First-principles data

According to DFT-LDA, Pt3S2Se4 (space group Cm, monoclinic) (under uniaxial strain of +1% in the [001] direction) has a D(E) averaged from about 0.2 eV below to about 0.2 eV above EF of 0.199 states/eV per atom, a total energy per atom referenced to zero strain of 0.355 meV/atom and an applied uniaxial stress (σ > 0 for tension) of 0.767 GPa.
According to DFT (PBEsol), Cu4OS (space group P-43m, cubic) (under uniaxial strain of +1% in the [111] direction) has a cell volume per atom of 15.6 Å³/atom.
At the WC level, 3C-silicon carbide (space group F-43m, cubic) (uniaxial [001] strain of +2.4%, laterally clamped) shows an electron band mass of 0.29 m_e. In the lab, unstrained SiC (zincblende, F-43m) shows an electron mass of 0.31 m_e.
According to DFT (PBEsol), TiW2NbSi4 (space group Pmm2) has a D(E) averaged from about 0.2 eV below to about 0.2 eV above EF of 0.462 states/eV per atom.
According to LAK, Al3InC3 (space group P-6m2, hexagonal) has a D(E) averaged from about 0.2 eV below to about 0.2 eV above EF of 0.170 states/eV per atom.
At the DFT (PBE) level, ZrTi2GeO8 (space group P-1) (on the lattice of ZrHfTi2O8) shows an average nearest-neighbor distance of 1.989 Å and a mean Ge-site bond distance (CN = 6) of 1.985 Å.
According to DFT (PBEsol), Ti2WMoAl12 (space group P4/mmm) has a cell volume per atom of 15.1 Å³/atom.
According to HSE06@PBE, Pb3SeO6 (space group Cmcm, orthorhombic) (at the lattice parameters of Pb3SO6) has a computed Eg (direct) of 2.963 eV.
At the HSE06 hybrid DFT level, HfWNb2O8 (space group C2/m, monoclinic) (at the lattice parameters of Nb2WVO8) shows a computed electronic band gap of 0.00 eV.
At the DFT-LDA level, PdPtRb4C4 (space group P-3m1, trigonal) ((0001) in-plane biaxial strain of -3%) shows a computed Eg (direct) of 1.365 eV.
According to DFT (PBEsol), HfZr2TiO8 (space group I-42m) (-3% biaxial strain in the (110) plane, other dimensions held) has a lowest zone-center optical phonon frequency (negative if imaginary) of 95.13 cm-1.
At the DFT (PBEsol) level, gold monobromide (AuBr) (space group Fm-3m, cubic) shows a density ρ of 10.15 g/cm3, an average nearest-neighbor distance of 2.829 Å, a cell parameter a of 5.658 Å and a mean Au-site bond distance (CN = 6) of 2.829 Å. When AuBr (phase not stated) is measured, the density is 7.9 g/cm³.